Computed values

According to HSE06 hybrid DFT, interstitial Na in bixbyite La<sub>2</sub>O<sub>3</sub> has a nearest-neighbour Na–O distance, charge state 0 of 2.37 angstrom.